Simulation summary

antimonselite (Sb<sub>2</sub>Se<sub>3</sub>), Zn<sub>i</sub> | DFT-HSE06 | Zn–Se nearest-neighbour bond length for charge +2 2.42 Å | Zn–Se nearest-neighbour bond length for charge 0 2.45 Å